First-principles data

| compound | symmetry | functional | remark | result |
|---|---|---|---|---|
| CsSbCl$_4$ | P2/c | vdW-DF3-opt2 | - | computed minimum direct energy gap 3.36 eV |
| Lu2MgS4 | Fd-3m | r2SCAN+rVV10, quasi-harmonic to first order | - | r2SCAN-calculated average linear thermal expansivity at T = 300 K 6.6 ppm/°C; average linear thermal expansion coefficient from 300 to 1000 K calculated with r2SCAN 7.2 ppm/°C; Grüneisen γ (300 K, r²SCAN) 0.87; r2SCAN thermal pressure coefficient at 300 K 1.41 MPa/K |
| LaCu$_6$ | P2$_1$/c | r2SCAN | - | ρ 8.28 g/cc; E$_{compound}$ − E$_{competing}$ phases 11 meV/atom; cohesion energy 4.01 eV/atom; electronic DOS g(E$_F$) 0.42 per eV per atom |
| NaNi3O5 | P21/m | r2SCAN | - | incompressibility 125 GPa |
| (100)-oriented A15 Nb$_3$Ir surface | - | r2SCAN | on the Nb side of (100), O next to Nb, H to Ir | r2SCAN dissociative adsorption energy of H$_2$O (adjacent fragments) -2.03 eV |
| Ba$_2$TmNbO$_6$ | Fm$\bar{3}$m | HSE06 | 4f levels left out | computed electronic band gap 4.52 eV |
| BiInTe | Pnma | the study of doping limits (r2SCAN, against HSE06's band edges) | - | n-type doping limit below the conduction band minimum -0.12 eV; p-type pinning energy relative to the VBM -0.14 eV |
| (110)-oriented CsCl-type ScAl surface | - | r2SCAN+rVV10 | - | work function φ 3.80 eV |